DFT results

[r2SCAN with HSE06 band edges] rutile SnO₂ (P4₂/mnm), molybdenum at an interstitial site (Moᵢ), under the most favourable growth conditions for the dopant, Δμ_Mo = -0.73 eV relative to the elemental phase (remark: a lower state may be missing; an unsure finite-size correction; the guest may have taken a host atom's site; not checked against measurements): defect formation energy of the +6 charge state for EF at the valence band edge = -6.66 eV, defect formation energy of the +5 charge state for EF at the valence band edge = -6.14 eV, defect formation energy of the +4 charge state for EF at the valence band edge = -4.79 eV
[RPBE + dilute-defect thermodynamics] Ru2Al3 (I4/mmm), 0.2 at.% excess Al (remark: the same calculation in r2SCAN missed its lab check on diffusion in compounds; uses lower magnetic states in which it wasn't relaxed): Q_eff ∥ c (300 °C, Al antisite-vacancy pair, formation + migration) = 3.36 eV
[DFT-r2SCAN] ZB GaAs, copper at an interstitial site (Cuᵢ), charge +1, atom: Ga with 4 As at 2.44 to 2.50 Å and 1 Cu at 2.87 Å, 2.9 Å from the defect: Ga Bader charge q (ground state) = 0.66 e, defect-induced change in the Bader charge on gallium = -0.01 e
[DFT-PBEsol] Ta2Si (I4/mcm), Ta on Si's site paired with one Si vacancy (remark: the same calculation in r2SCAN missed its lab check on diffusion in compounds): migration barrier along c = 2.33 eV, Ea of diffusion along [001], formation energy included, stoichiometric material at 300 °C = 7.24 eV, c-direction migration barrier Em (reference: lowest metastable intermediate on the path) = 1.58 eV
[r2SCAN+rVV10] a-SiO₂ with a surface OH coverage of 4.1 per nm², reaction O-H* + PH3 → O-PH2* + H2, simulation cell cross-section 1.45 nm² (remark: one patch of a glass that a learned potential made; the slab has a lower form): Bader charge on the reacting O atom in the transition state = -1.44 e, Bader charge on the reacting P atom in the transition state = 1.56 e
[rev-vdW-DF2] single W atom on S-deficient freestanding monolayer 1H-TaS₂, one S atom removed from the top surface, adsorbed from above (remark: the same calculation in r2SCAN+rVV10 missed its lab check): height above the mid-plane of the sheet = 1.85 angstrom
[r2SCAN+rVV10//rev-vdW-DF2] Ru(cod)(CO) adsorbed on Ru(0001), cod: 1,5-cyclooctadiene (remark: the same calculation in rev-vdW-DF2 missed its lab check): E_form using solid Ru and CH₄, H₂O and H₂ gases as references = 8.74 eV
[CCSD(T)//ωB97X-D3(BJ)] cleavage of the GeH₂(CF₃)–H bond in gas-phase GeH₃(CF₃) (remark: not checked against measurements): ΔE_diss(0 K) = 3.66 eV
[r2SCAN+rVV10] polar orthorhombic (Pca21) ZrO2 with Sn on 25% of the cation sites, stress-free, one quasi-random Zr24Sn8O64 cell, single domain, axis 1 the long one and 3 along the polarization as counted from fluorite: frozen-ion piezoelectric constant e33 = 0.51 C m⁻², e33 − e33^(0), with e33^(0) the clamped-ion term = -3.62 C m⁻², clamped-ion component C33 of the elastic tensor = 422 GPa
[ωB97M-V//ωB97X-D3(BJ)] gas-phase dissociation MoMe2 → MoMe + CH3 (remark: not checked against measurements): ΔE_diss(0 K) = 2.36 eV
[PBEsol + Landauer transport] asymmetrical tilt grain boundary Σ3 (554̄)/(1̄1̄8), rotation axis [11̄0], in fcc Al (remark: the same calculation in r2SCAN missed its lab check): resistance–area product (RA) = 0.218 fΩ m², mean electron reflection probability for incidence from the (554̄) grain = 23.0 %, mean electron reflection probability for incidence from the (1̄1̄8) grain = 26.2 %, Landauer–Büttiker conductance per unit area = 1.131 ×10¹⁵ S/m²
[r2SCAN+rVV10] bare Mo(110), Mo atom (in ClMo; bonded to Cl, and to 4 Mo of the surface) of reacted MoCl5 (split into ClMo (on Mo) and 4 × Cl (on Mo)), coverage 0.89 per nm² (remark: other products may be lower): interatomic distance between bonded Mo and Cl atoms = 2.31 angstrom, shortest bond length Mo-Mo (to the surface) = 2.44 Å, longest bond length Mo-Mo (to the surface) = 2.70 Å, height h above the top non-H atom of the adsorbate-free slab = 1.8 angstrom
[r2SCAN+rVV10] cluster of 2 Rh atoms on a WS₂ monolayer, unreacted with the surface (remark: this method missed its lab check): energy of the heaped or upright form less the flat-lying form = 1.51 eV
[r2SCAN-D4//ωB97X-D3(BJ)] the gas-phase dissociative electron attachment e⁻ + HfCl3(OSiH3) → HfCl3⁻ + SiH3O (remark: not checked against measurements): 0 K thermochemical limit for the reaction = 4.82 eV
[CCSD(T)//ωB97X-D3(BJ)] the gas-phase ion-pair formation e⁻ + WCl2(OH) → WCl2⁺ + OH⁻ + e⁻ (remark: not checked against measurements): 0 K thermochemical limit for the reaction = 11.01 eV
[transition-state theory on r2SCAN+rVV10] a-Si₃N₄ slab terminated by NH₂ (4.3 nm⁻²) and NH (4.3 nm⁻²), tricarbonyl(2,3-dimethylbutadiene)ruthenium adsorbed on a full inhibitor layer of acetic acid (bound by AcOH + NH2* → C2H3O2* + NH3; 4.3 per nm²), less one molecule per cell,, simulation cell cross-section 1.16 nm² (remark: not checked against measurements; one patch of a glass that a learned potential made; the slab has a lower form; with estimated vibrations): kB T² d ln k_des/dT for molecular desorption at 250 °C = 0.67 eV, log10 of the desorption prefactor of the molecularly adsorbed species in s⁻¹ at 250 °C = 18.4, log10 of the rate constant for non-dissociative desorption in s⁻¹ at 150 °C = 10.5, log10 of the rate constant for non-dissociative desorption in s⁻¹ at 250 °C = 12.0, log10 of the rate constant for non-dissociative desorption in s⁻¹ at 350 °C = 13.0